First-principles data

formula  symmetry  system  method  remark  result
Sc6Te3SeS2  C2/m  neutral Sc-on-Te antisite defect (Sc_Te) (site 2 of 2), 36 atoms per supercell, pure elements as reference  GGA-PBEsol  -  formation energy 4.42 eV
ordered TlBr0.8I0.2(100) slab  C2/m  20.3-Å-thick slab  r2SCAN-L  -  valence band maximum below the vacuum level 5.37 eV
H2PbAlO2F3(010) slab  P-1  11.6-Å-thick slab  HSE  -  valence band maximum below the vacuum level 7.72 eV
PbCd2Te3  Pmn21  neutral Pb vacancy defect (Vac_Pb), 24 atoms per supercell, pure elements as reference  SevenNet-l3i5+D3(BJ) (machine-learned potential)  -  formation energy 1.10 eV
VMoCu10  C2/m  -  GGA-PBEsol  -  density of states within about 0.4 eV of the Fermi energy 0.784 states/eV per atom; spin polarisation in the vicinity of the Fermi level 14.17 %; highest spin moment of any atom 1.737 μ_B
Co3Si  P63/mmc  -  optB88-vdW  -  density of states within about 0.4 eV of the Fermi energy 1.295 states/eV per atom
Fr2SnI4  -  slab cut parallel to the (100) plane, film thickness ~12 Å, plane indexed on the ordered lattice, Br replacing the outermost I atoms  SCAN+rVV10  -  CBM depth below vacuum 3.20 eV
SrMgTiPt2(100) slab  I-4m2  8.5-Å-thick slab  r2SCAN+SOC  -  density of states within about 0.2 eV of the Fermi energy 0.943 states/eV per atom
Nb4GaSb2  I4/mcm  (101) surface, 11.2 Å film  GAM  -  density of states within about 0.2 eV of the Fermi energy 0.750 states/eV per atom
V2WFe  Fm-3m  -  r2SCAN+rVV10  doubtful: a missing or small moment may come from starting with too little spin, or none  ΔEf 0.02 eV/atom
RbNa2AcI6  R3  neutral Na vacancy defect (Vac_Na) (site 2 of 2), 30-site supercell  r2SCAN+rVV10  -  total spin moment per cell 0.999 μ_B; highest spin moment of any atom 0.133 μ_B
ordered In0.8Al0.2As  Cm  -  r²SCAN  -  unit cell dimension a 7.367 Å; unit-cell parameter b 21.28 Å; lattice constant c 4.255 Å; ρ 5.251 g/cc; mean nearest-neighbour distance 2.567 Å; mean Al–neighbor distance (4 nearest neighbors) 2.484 Å